Q: What does r2SCAN give for hexagonal Al<sub>3</sub>Ni<sub>2</sub>U in P6/mmm (remark: not the ground state)?
A: The net moment is 0.37 μB per atom.

Task: estimate the LDA+U+SOC result for rhombohedral WMn<sub>3</sub>O<sub>6</sub> in R-3 (uniaxially strained by -0.5% along [11-20]) (remark: not the ground state).
Answer: net moment 1.50 μB per atom

Q: What does r2SCAN+rVV10 give for triclinic C<sub>10</sub>H<sub>10</sub>FeN<sub>4</sub>O<sub>10</sub> in P-1 (pressurized to 4.5 GPa)?
A: The net moment is 0.11 μB per atom.

Q: What does optB88-vdW give for orthorhombic MoCuO<sub>4</sub> in Cmcm (uniaxial [100] strain of +2.4%, laterally clamped)?
A: The net moment is 0.17 μB per atom.

Q: What does MS-PBEl give for rhombohedral PtFeO<sub>3</sub> in R-3 (remark: not the ground state)?
A: The net moment is 0.00 μB per atom.

Task: estimate the PBEsol result for tetragonal HoAgRb<sub>2</sub>F<sub>6</sub> in P4/mmm.
Answer: net moment 0.38 μB per atom

Q: What does HSE06 give for trigonal IrRbSbO<sub>6</sub> in P312 (+3.6% shear, axes [11-20] and [0001])?
A: The net moment is 0.33 μB per atom.

Q: What does HISS give for cubic Fe<sub>13</sub>Ge<sub>3</sub> in Pm-3m (under biaxial strain of +1.5% in the (001) plane)?
A: The net moment is 2.25 μB per atom.

Q: What does PBEsol give for trigonal Al<sub>2</sub>Ir<sub>3</sub>Mn in P-3m1 (pressurized to 15 GPa)?
A: The net moment is 0.67 μB per atom.

Task: estimate the PBEsol+SOC result for Rh4Fe in R-3m (at 12 GPa).
Answer: net moment 0.48 μB per atom

Q: What does r2SCAN give for monoclinic Ir<sub>2</sub>FeCr in P2/m (remark: doubtful)?
A: The net moment is 0.33 μB per atom.

Q: What does PBEsol give for tetragonal Zn<sub>2</sub>CoY<sub>3</sub> in P4/mmm (pressurized to 3 GPa)?
A: The net moment is 0.05 μB per atom.